[DD-PBE0 on HSE06 geometries] wurtzite AlN in P63mc, Hf on Al's site next to Ti on Al's site, charge -1, spin 3/2, about C1 symmetry, nucleus: Al with 4 N at 1.82 to 1.91 Å, 3.18 Å from the atom with the most spin (remark: the ground state is unsure; the isotropic part lacks core polarization): ²⁷Al Fermi contact coupling A_iso = 12.4 MHz, axial part b of the aluminum-27 hyperfine interaction (A∥ = A_iso + 2b) = 0.73 MHz
[r2SCAN on HSE06 geometries] theta-aluminum(III) oxide, Si-Ga pair (Si_Al–Ga_Al), charge 0, spin 1/2, on the Al site with 4 O at a mean 1.77 Å and the Al site with 4 O at a mean 1.77 Å, about C1 symmetry, nucleus: Al with 6 O at 1.80 to 2.02 Å, 3.28 Å from the atom with the most spin (remark: this charge is never the stable one; the isotropic part lacks core polarization): ²⁷Al Fermi contact coupling A_iso = 72.9 MHz, axial part b of the aluminum-27 hyperfine interaction (A∥ = A_iso + 2b) = 3.55 MHz